Computed values

r²SCAN shifted to the HSE06 gap gives CrSbTe (P213) a 589 nm absorption coefficient due to k-conserving transitions of 44 per μm and an ideal solar cell efficiency for a 0.5 μm thick absorber with direct absorption only of 20.0 %.
HSE predicts that CuAsTe₂ (Pnma) has a calculated E_g of 0.7 eV.